## CaBiO2I (space group I4mm, no. 107)
r²SCAN results
computed largest energy gap near the Fermi level: 2.418 eV
computed E_LUMO − E_HOMO: 2.418 eV

## ZnP2O4H4 (space group Pmma), neutral Zn vacancy, 44-atom cell
HSE06+D3(BJ) results
computed largest energy gap near the Fermi level: 4.953 eV
computed E_LUMO − E_HOMO: 0.729 eV
net spin magnetic moment per cell: 2 μ_B
highest spin magnetic moment among all atomic sites: 0.483 μ_B